1. Sc2Hf3N4 [#164], substitutional W on the Hf site (3-fold site), 1 of 12 replaced: r2SCAN+SOC electronic density of states near the Fermi level (within about 0.4 eV) 0.256 states/eV per atom